Computed values

compound & space group & functional & result \\
\hline
Sc$_{4}$COS$_{2}$ & P2/m & r²SCAN & shortest Sc–C distance 2.27 Å; shortest Sc–O distance 2.34 Å; shortest Sc–S distance 2.57 Å \\
ZrMo2B4 & Immm & r²SCAN & closest B–B contact distance 1.83 Å; shortest Mo–B distance 2.33 Å; shortest Zr–B distance 2.47 Å \\
CaLa$_{6}$Zn$_{2}$ & C2/m & r²SCAN & shortest Ca–Zn distance 3.18 Å; shortest La–Zn distance 3.18 Å \\
Nb$_{10}$Ge$_{6}$P & P-31m & r²SCAN & shortest Nb–P distance 2.44 Å; closest Nb–Nb contact distance 2.67 Å; shortest Nb–Ge distance 2.70 Å \\
Y2PdCu3 & Pmm2 & r²SCAN & closest Cu–Cu contact distance 2.39 Å; shortest Pd–Cu distance 2.51 Å; shortest Y–Cu distance 2.99 Å; shortest Y–Pd distance 3.02 Å \\
In$_{2}$Sn$_{2}$S$_{5}$ & C2/m & r2SCAN+rVV10 & shortest In–S distance 2.37 Å; shortest Sn–S distance 2.64 Å \\
Cu3ZrTe4 & P-43m & r2SCAN+rVV10 & shortest Cu–Te distance 2.63 Å; shortest Zr–Te distance 2.75 Å \\
Ti$_{4}$ZnSi$_{7}$ & I-4m2 & r²SCAN & closest Si–Si contact distance 2.42 Å; shortest Zn–Si distance 2.51 Å; shortest Ti–Si distance 2.55 Å \\
VMnRu & P3m1 & r²SCAN & shortest Mn–Ru distance 2.56 Å; shortest V–Mn distance 2.56 Å; shortest V–Ru distance 2.57 Å \\
La$_{2}$Ag$_{3}$Al$_{5}$ & Ibam & r²SCAN & shortest Ag–Al distance 2.56 Å; shortest La–Al distance 3.33 Å \\
ScTaIr2 & Pm & r²SCAN & shortest Ta–Ir distance 2.65 Å; shortest Sc–Ir distance 2.72 Å \\
Ca$_{3}$Cu$_{2}$Au$_{4}$ & C2/m & r²SCAN & shortest Cu–Au distance 2.54 Å; shortest Ca–Au distance 3.07 Å \\
PbBiNpO$_{6}$ & P4$_{2}$nm & r²SCAN & shortest Np–O distance 1.90 Å; shortest Bi–O distance 2.10 Å; shortest Pb–O distance 2.33 Å \\
PdP$_{4}$ & C2/c & r²SCAN & closest P–P contact distance 2.19 Å; shortest Pd–P distance 2.40 Å \\
Ag2AuV3S6 & P-62m & r²SCAN & shortest V–S distance 2.35 Å; shortest Au–S distance 2.36 Å; shortest Ag–S distance 2.38 Å \\
CuV$_{2}$Te$_{2}$O$_{10}$ & P-1 & r²SCAN & shortest V–O distance 1.63 Å; shortest Te–O distance 1.90 Å; shortest Cu–O distance 1.92 Å \\
Ba$_{2}$Sc$_{2}$O$_{5}$ & P4/mmm & r²SCAN & shortest Sc–O distance 1.97 Å; shortest Ba–O distance 2.76 Å \\
NaUNpS$_{4}$ & Imma & r2SCAN+rVV10 & shortest U–S distance 2.70 Å; shortest Na–S distance 2.75 Å; shortest Np–S distance 2.79 Å \\
Na2Si3O7 & C2/c & r²SCAN & shortest Si–O distance 1.59 Å; shortest Na–O distance 2.31 Å \\
YRh$_{3}$In$_{2}$ & P-3m1 & r²SCAN & shortest Rh–In distance 2.71 Å; shortest Y–Rh distance 2.84 Å \\
BaAgS2 & P4/mmm & r2SCAN+rVV10 & shortest Ag–S distance 2.48 Å; shortest Ba–S distance 3.24 Å \\
Ag3Ni(PO4)2 & C2/m & r2SCAN+U & shortest P–O distance 1.53 Å; shortest Ni–O distance 2.07 Å; shortest Ag–O distance 2.18 Å \\
LiHoO$_{2}$ & P2$_{1}$/c & r²SCAN & shortest Li–O distance 1.89 Å; shortest Ho–O distance 2.19 Å \\
Ni$_{2}$RuPtAl$_{4}$ & R-3m & r²SCAN & shortest Ni–Al distance 2.50 Å; shortest Ru–Al distance 2.53 Å; shortest Pt–Al distance 2.57 Å \\